DFT results

Compound  Space group  Case  Theory  Remark  Surface energy [J/m²]  experimental value
(11-20)-oriented YGa2 surface  No. 191  t_film = 8.5 Å  SevenNet-0 (machine-learned potential)  -  1.07  -
naquite (FeSi)  -  (0 0 1) surface, t_film = 6.7 Å  GGA-PBE  doubtful  2.40  -
(11-20)-oriented InGaNSb surface  No. 156  t_film = 3.9 Å  GGA-PBE  -  0.19  -
(0001)-oriented α-quartz SiO2 surface  -  t_film = 5.5 Å  BKS (force field)  -  3.59  SiO2 (quartz, P3121): mean surface energy = 0.78 J/m² (powder)
(0 1 0)-oriented Cd2ZnTe3 surface  No. 44  t_film = 6.7 Å  optB88-vdW  doubtful: it includes the strain energy of another functional's geometry  0.37  -
IrInBi  F-43m  (110) surface, 6.8 Å film  DFT-LDA  -  0.97  -
(0 0 1)-oriented Co2Cu2Al surface  No. 139  t_film = 21.9 Å  GGA-PBE  -  1.52  -
(0 1 0)-oriented ordered W0.6Mo0.4 surface  No. 69  t_film = 6.7 Å  GGA-PBEsol  -  3.51  -
(1 1 0)-oriented PtNiGeSi surface  No. 99  t_film = 7.0 Å  DFT-LDA  doubtful: it includes the strain energy of another functional's geometry  1.18  -
TiPdSi2  P21/m  (010) surface, 7.0 Å film  GGA-PBE  doubtful: it includes the strain energy of another functional's geometry  1.41  -
(0 0 1)-oriented CrB-type VB surface  -  t_film = 8.9 Å  r2SCAN meta-GGA  doubtful: it includes the strain energy of another functional's geometry  4.03  -
(1 0 0)-oriented TiTa2Nb2N5 surface  No. 12  t_film = 10.4 Å  GGA-PBE  doubtful: it includes the strain energy of another functional's geometry  1.78  -
(1 1 0)-oriented rock-salt NaH surface  -  t_film = 11.9 Å  PET-MAD-S 1.6 (machine-learned potential)  -  0.56  -
(1 1 0)-oriented Cs2AgGaF6 surface  No. 225  t_film = 12.7 Å  PBE+D3  doubtful: it includes the strain energy of another functional's geometry  0.45  -
(11-20)-oriented Pb4SnSe5 surface  No. 166  t_film = 6.6 Å  DFT-LDA  doubtful: it includes the strain energy of another functional's geometry  0.59  -
Pb2SSe  P4/nmm  (100) surface, 4.3 Å film  r2SCAN meta-GGA  -  0.21  -
rock-salt SnSe  Fm-3m  (001) surface, 9.0 Å film  WC  doubtful: it includes the strain energy of another functional's geometry  0.30  -
(1 0 0)-oriented ordered Hf0.5Ti0.5GeSi surface  No. 5  t_film = 8.8 Å  GGA-PBE  -  1.48  -
ThCr2Si2-type LaCo2P2  I4/mmm  (101) surface, 7.1 Å film  GGA-PBE  doubtful: it includes the strain energy of another functional's geometry  1.37  -
(0 1 0)-oriented Ta2NbN3 surface  No. 38  t_film = 4.4 Å  MACE-MPA-0 (machine-learned potential)  -  2.64  -
(11-20)-oriented Mg4AlSb surface  No. 166  t_film = 7.0 Å  PET-MAD-S 1.6 (machine-learned potential)  -  0.72  -
Ag2CuSn  Pmn21  (100) surface, 9.2 Å film  r2SCAN meta-GGA  -  0.71  -
(11-20)-oriented InGa2Sb3 surface  No. 156  t_film = 8.8 Å  revPBE+D3  doubtful: it includes the strain energy of another functional's geometry  0.59  -
(1 1 0)-oriented AlTaO4 surface  No. 109  t_film = 4.6 Å  GGA-PBE  -  0.94  -